First-principles data

- wurtzite gallium(III) nitride, P_N–Ca_Ga, net spin moment: 0 μB for charge +1, 1 μB for charge 0, metastable defect configuration for charge 0: DFT (r2SCAN) ΔQ (+1/0) 10.02 amu^½ Å, maximum atomic displacement between charge states +1 and 0 0.97 angstrom
- monoclinic hafnium dioxide, Ta_Hf–Ba_Hf, M_tot = 1 μ_B at q = -2, M_tot = 2 μ_B at q = -3: HISS (remark: the spin is unsure; the pair isn't bound at some charges) ΔQ (-2/-3) 1.74 amu^½ Å, maximum atomic displacement between charge states -2 and -3 0.09 angstrom
- nitrogen on the oxygen site near the interface of a-Al2O3 on a-InGa3Zn2O8, 1.1 Å from interface 1 in a-InGa3Zn2O8, coordinated by 2 Ga and 1 In: hybrid DFT (HSE06) (remark: one site in one model; the glass itself may hold the carrier; includes a wider rearrangement of the stack; not converged with the cell's size; this method missed its lab check; includes rebonding) ΔQ (+2/-1) 28.6 amu^½ Å
- tetragonal strontium titanium oxide in I4/mcm, Cr_Ti, M_tot = 0 μ_B at q = +2, M_tot = 1 μ_B at q = +1: hybrid DFT (HSE06) (remark: the same atoms are lower as another defect; depends on the cell's size; may include a distortion of the host itself) ΔQ (+2/+1) 2.19 amu^½ Å, maximum atomic displacement between charge states +2 and +1 0.09 angstrom
- B1 magnesia, Pb_Mg, M_tot = 0 μ_B at q = +2, M_tot = 1 μ_B at q = +1: HISS ΔQ (+2/+1) 1.22 amu^½ Å, maximum atomic displacement between charge states +2 and +1 0.12 angstrom
- α-Al2O3 in R-3c, Ge on Al's site next to a vacancy of O, net spin 0 μB at charge -1 and 1 μB at charge -2: HISS ΔQ (-1/-2) 7.16 amu^½ Å, maximum atomic displacement between charge states -1 and -2 0.76 angstrom
- beta-Si3N4 in P63/m, B on Si's site next to C on N's site, on the N site with 3 Si neighbours at a mean 1.74 Å, net spin 1 μB at charge -1 and 0 μB at charge -2, in a metastable form at charge -1: hybrid DFT (HSE06) (remark: the pair isn't bound at some charges) ΔQ (-1/-2) 0.99 amu^½ Å, maximum atomic displacement between charge states -1 and -2 0.08 angstrom
- H interstitial near the Ge(001) interface with Al2O3, 2.2 Å into the amorphous Al2O3 from interface 2, the lower (001) face of Ge against Al2O3, bonded to 1 O at charge +1, bonded to 1 O at charge -1: hybrid DFT (HSE06) (remark: one site in one model; the H stays a proton, with its electrons on the stack's own atoms; this method missed its lab check; includes rebonding) ΔQ (+1/-1) 15.1 amu^½ Å
- baddeleyite (zirconium oxide), Cd_Zr, M_tot = 0 μ_B at q = 0, M_tot = 1 μ_B at q = -1: hybrid DFT (HSE06) (remark: one charge is never the lowest (negative U)) ΔQ (0/-1) 3.90 amu^½ Å, maximum atomic displacement between charge states 0 and -1 0.67 angstrom
- diamond cubic Si in Fd-3m, Sb on Si's site next to interstitial F, net spin 0 μB at charge +2 and 1 μB at charge +1: DD-r2SCAN (remark: one charge is never the lowest (negative U); the pair isn't bound at some charges) ΔQ (+2/+1) 1.77 amu^½ Å, maximum atomic displacement between charge states +2 and +1 0.23 angstrom
- zinc-blende GaAs in F-43m, Cl on As's site, net spin 0 μB at charge +2 and 1 μB at charge +1: DFT (r2SCAN) (remark: one charge is never the lowest (negative U); one charge would lose its carrier to a band) ΔQ (+2/+1) 4.21 amu^½ Å, maximum atomic displacement between charge states +2 and +1 0.53 angstrom
- w-aluminum nitride, H_i–Sc_Al, M_tot = 1 μ_B at q = 0, M_tot = 0 μ_B at q = -1: HISS (remark: one charge is never the lowest (negative U)) ΔQ (0/-1) 1.49 amu^½ Å, maximum atomic displacement between charge states 0 and -1 0.29 angstrom
- sphalerite zinc(II) selenide, H_i, M_tot = 1 μ_B at q = 0, M_tot = 0 μ_B at q = -1: DD-r2SCAN (remark: one charge is never the lowest (negative U)) ΔQ (0/-1) 8.03 amu^½ Å, maximum atomic displacement between charge states 0 and -1 0.61 angstrom
- zinc-blende silicon carbide, W_Si, M_tot = 1 μ_B at q = +1, M_tot = 2 μ_B at q = 0: HISS ΔQ (+1/0) 0.60 amu^½ Å, maximum atomic displacement between charge states +1 and 0 0.05 angstrom
- diamond-cubic Ge in Fd-3m, P on Ge's site next to a vacancy of Ge, net spin 1 μB at charge 0 and 0 μB at charge -1: HISS (remark: the spin is unsure) ΔQ (0/-1) 3.52 amu^½ Å, maximum atomic displacement between charge states 0 and -1 0.32 angstrom
- O vacancy in the near-interface region of amorphous Al2O3 on a single WSe2 layer, at a depth of 5.8 Å in amorphous Al2O3 from interface 1, 4-fold coordinated by Al: HSE06+D3(BJ) (remark: one site in one model; one charge is only metastable; an unsure charge correction; a lower structure may be missing; this method missed its lab check; includes rebonding) ΔQ (+2/0) 11.7 amu^½ Å
- interstitial H at the interfaces of Si3N4 on both polar surfaces of Al0.25Ga0.75N, 2.0 Å into the amorphous Si3N4 from interface 2, the N face, (000-1), of Al0.25Ga0.75N against Si3N4, bonded to 1 N at charge +1, bonded to 1 N at charge -1: hybrid DFT (HSE06) (remark: one site in one model; a metastable level; includes a wider rearrangement of the stack; the defect moves or rebonds away from this site; the H stays a proton, with its electrons on the stack's own atoms; not converged with the cell's size; this method missed its lab check; includes rebonding) ΔQ (0/-1) 12.1 amu^½ Å
- HfZrO4 (HZO) in Pc, H_i–Ta_Hf, M_tot = 0 μ_B at q = +2, M_tot = 1 μ_B at q = +1: DFT (r2SCAN) (remark: one charge is never the lowest (negative U); the pair isn't bound at some charges) ΔQ (+2/+1) 1.51 amu^½ Å, maximum atomic displacement between charge states +2 and +1 0.11 angstrom
- rhombohedral lanthanum aluminum oxide in R-3c, V_Al, M_tot = 1 μ_B at q = 0, M_tot = 0 μ_B at q = -1: HISS (remark: the same atoms are lower as another defect; one charge is never the lowest (negative U)) ΔQ (0/-1) 4.52 amu^½ Å, maximum atomic displacement between charge states 0 and -1 0.53 angstrom
- magnesium on the hafnium site near the interface of a-HfO2 on a-InGaZn4O7, at a depth of 0.7 Å in amorphous HfO2 from interface 1, 5-fold coordinated by O: hybrid DFT (HSE06) (remark: one site in one model; involves a charge at which the stack's own anions bond to each other; not converged with the cell's size; this method missed its lab check; includes rebonding) ΔQ (0/-2) 20.3 amu^½ Å
- rutile TiO2 in P42/mnm, Rh on Ti's site, net spin 1 μB at charge 0 and 0 μB at charge -1: HISS (remark: depends on the cell's size) ΔQ (0/-1) 1.14 amu^½ Å, maximum atomic displacement between charge states 0 and -1 0.06 angstrom
- hexagonal lanthanum(III) oxide in P-3m1, Ni_La, net spin moment: 2 μB for charge -1, 1 μB for charge -2, metastable defect configuration for charge -2: hybrid DFT (HSE06) (remark: it has rearranged away from the named sites) ΔQ (-1/-2) 7.80 amu^½ Å, maximum atomic displacement between charge states -1 and -2 0.87 angstrom
- wurtzite zinc(II) oxide in P63mc, V_Zn–V_O, M_tot = 1 μ_B at q = +1, M_tot = 0 μ_B at q = 0: DD-r2SCAN ΔQ (+1/0) 2.77 amu^½ Å, maximum atomic displacement between charge states +1 and 0 0.17 angstrom
- alpha-quartz silicon dioxide, Tc_Si, M_tot = 1 μ_B at q = +2, M_tot = 2 μ_B at q = +1: hybrid DFT (HSE06) ΔQ (+2/+1) 2.20 amu^½ Å, maximum atomic displacement between charge states +2 and +1 0.26 angstrom